We ran HSE06 on a (100)-oriented surface of Mg$_{2}$Pd$_{5}$Al intermetallic (space group No. 55) (10.8 Å film) (remark: doubtful: it includes the strain energy of another functional's geometry) and found that its surface energy per unit area is 1.51 J m-2.
We ran HSE06 on a (110)-oriented surface of RhNiAl$_{2}$ intermetallic (space group No. 225) (4.1 Å film) (remark: doubtful: it includes the strain energy of another functional's geometry) and found that its surface energy per unit area is 1.82 J m-2.
We ran HSE03 on a (11$\bar{2}$0)-oriented surface of ZrPdAg intermetallic (space group No. 194) (7.1 Å film) (remark: doubtful: it includes the strain energy of another functional's geometry) and found that its surface energy per unit area is 1.41 J m-2.
We ran PET-OMat-S (machine-learned potential) on a (10$\bar{1}$0)-oriented surface of Mg$_{3}$PdGa$_{2}$Al$_{3}$ intermetallic (space group No. 189) (11.9 Å film) and found that its surface energy per unit area is 0.82 J m-2.
We ran PBEsol on the (11-20) surface of Sr2NiGe (space group R3m) (10.5 Å film) and found that its surface energy per unit area is 0.74 J m-2.
When a (001)-oriented surface of IrPt$_{8}$ intermetallic (space group No. 139) (5.8 Å film) is calculated with PBEsol, the surface energy per unit area is 2.30 J m-2.
We ran MS0 on a (10$\bar{1}$0)-oriented surface of CaIrSn intermetallic (space group No. 189) (6.2 Å film) (remark: doubtful: it includes the strain energy of another functional's geometry) and found that its surface energy per unit area is 1.20 J m-2.
When the (101) surface of LiBiF4 (space group I41/a) (14.3 Å film) is calculated with PBEsol, the surface energy per unit area is 0.55 J m-2.
We ran r2SCAN on a (110)-oriented surface of SrHN (space group No. 63) (12.0 Å film) and found that its surface energy per unit area is 0.56 J m-2.
When the (001) surface of Y2GeSb (space group Cmcm) (8.2 Å film) is calculated with r²SCAN+SOC, the surface energy per unit area is 1.06 J m-2.
We ran HSE03 on a (010)-oriented surface of PuNiC$_{2}$ (plutonium nickel carbide) (space group No. 38) (6.8 Å film) (remark: doubtful: it includes the strain energy of another functional's geometry) and found that its surface energy per unit area is 1.90 J m-2.
When a (001)-oriented surface of Sc$_{3}$Se$_{2}$S (space group No. 71) (22.8 Å film) is calculated with LDA (remark: doubtful: it includes the strain energy of another functional's geometry), the surface energy per unit area is 0.93 J m-2.
We ran PBEsol on a (11$\bar{2}$0)-oriented surface of Ti$_{2}$CAs (space group No. 166) (6.3 Å film) and found that its surface energy per unit area is 2.11 J m-2.
We ran r2SCAN on a (100)-oriented surface of MgLaCuGa$_{2}$ intermetallic (space group No. 119) (4.3 Å film) and found that its surface energy per unit area is 1.09 J m-2.
When the (110) surface of Ta2Ni3 (space group P4/nmm) (6.6 Å film) is calculated with MACE-MPA-0 (machine-learned potential), the surface energy per unit area is 1.98 J m-2.
When the (110) surface of Zn2SeTe (space group I-42d) (6.2 Å film) is calculated with Stillinger-Weber (force field), the surface energy per unit area is 0.82 J m-2.
We ran HSE06 on the (110) surface of MgY2F8 (space group C2/m) (11.0 Å film) and found that its surface energy per unit area is 1.02 J m-2.
We ran PBEsol on a (100)-oriented surface of Ni$_{3}$In intermetallic (space group No. 139) (7.5 Å film) and found that its surface energy per unit area is 1.89 J m-2.
We ran PET-MAD-S 1.6 (machine-learned potential) on a (100)-oriented surface of Ta$_{2}$Rh$_{3}$ intermetallic (space group No. 43) (9.4 Å film) and found that its surface energy per unit area is 2.42 J m-2.
When a (100)-oriented surface of RbKPtTe$_{2}$ (rubidium potassium platinum telluride) (space group No. 44) (4.0 Å film) is calculated with vdW-DF2 (remark: doubtful: it includes the strain energy of another functional's geometry), the surface energy per unit area is 0.46 J m-2.
We ran r2SCAN on the (111) surface of Pd (space group Fm-3m) (8.9 Å film) and found that its surface energy per unit area is 1.56 J m-2. In experiments on Pd (fcc, Fm-3m), the mean surface energy is 2.1 J/m².
We ran HSE06 on a (100)-oriented surface of Zr$_{2}$Co$_{2}$Sn intermetallic (space group No. 127) (14.2 Å film) (remark: doubtful: it includes the strain energy of another functional's geometry) and found that its surface energy per unit area is 1.92 J m-2.
When the (110) surface of NpTe (space group Fm-3m) (10.8 Å film) is calculated with HSE06 (remark: doubtful: it includes the strain energy of another functional's geometry), the surface energy per unit area is -0.30 J m-2.
We ran r²SCAN+D4 on a (010)-oriented surface of AgBi$_{2}$S$_{3}$F (space group No. 11) (5.9 Å film) (remark: doubtful: it includes the strain energy of another functional's geometry) and found that its surface energy per unit area is 0.50 J m-2.
We ran r²SCAN+D3(BJ) on the (10-10) surface of Mg3Y3Rh2Zn (space group P-62m) (12.8 Å film) and found that its surface energy per unit area is 1.47 J m-2.
We ran r2SCAN on the (001) surface of Ca3TaN3 (space group Cmcm) (7.6 Å film) and found that its surface energy per unit area is 0.88 J m-2.
We ran r2SCAN on a (100)-oriented surface of CdHg$_{2}$SeTe$_{2}$ (space group No. 36) (20.2 Å film) and found that its surface energy per unit area is 0.12 J m-2.
We ran AM05 on a (001)-oriented surface of HfCoSi$_{2}$ (hafnium cobalt silicide) (space group No. 63) (7.8 Å film) (remark: doubtful: it includes the strain energy of another functional's geometry) and found that its surface energy per unit area is 1.87 J m-2.
When a (100)-oriented surface of BaAgCuSb$_{2}$ (barium silver copper antimonide) (space group No. 129) (4.7 Å film) is calculated with optB88-vdW (remark: doubtful: it includes the strain energy of another functional's geometry), the surface energy per unit area is 0.63 J m-2.
We ran r2SCAN on the (110) surface of LaNiBi (space group F-43m) (9.4 Å film) and found that its surface energy per unit area is 0.93 J m-2.
When a (110)-oriented surface of MgYAuAg intermetallic (space group No. 216) (7.3 Å film) is calculated with PBEsol, the surface energy per unit area is 1.07 J m-2.
When the (11-20) surface of In3Al2N4As (space group R3m) (7.0 Å film) is calculated with HSE06 (remark: doubtful: it includes the strain energy of another functional's geometry), the surface energy per unit area is 0.88 J m-2.